Formula & Symmetry & System & Method & Remark & Result \\
\hline
Sn2O3 & C2/m & sheet, 1 layer & HSE06+D3(BJ) & - & calculated smallest direct gap 2.859 eV; hole mass (harmonic mean over directions) 0.856 m_e \\
SnGeBi4Se8 & Cm & sheet, 1 layer & HSEsol & - & calculated smallest direct gap 0.457 eV \\
Ca₂Hf₃O₈ (110) surface & C2/m & 5.5 Å slab & LDA & - & calculated smallest direct gap 3.701 eV \\
AgTlO₂ (11-20) surface & R-3m & 12.0 Å slab & r2SCAN & doubtful: the gap is so narrow that the bands may be crossed or inverted & calculated smallest direct gap 0.036 eV \\